First-principles data

RbTlGe2Te3 (space group P213) by mBJ => computed minimum direct gap minus fundamental gap with the modified Becke–Johnson potential 0.06 eV